Computed values

PBEsol run on Rb2BiAsO6 (No. 225) (remark: doubtful) finished: mean distance from Bi to its 6 nearest neighbours = 2.200 Å